Computed values

Task: estimate the r2SCAN result for the (013) surface of SiO2 (Ibam).
Answer: surface energy per unit area 1.83 J/m2
Experiment gives SiO2 (phase not stated) a mean surface energy of 0.287 J/m².

Q: What does r2SCAN give for the (010) surface of Mg5Se4S (Immm)?
A: The surface energy per unit area is 0.40 J/m2.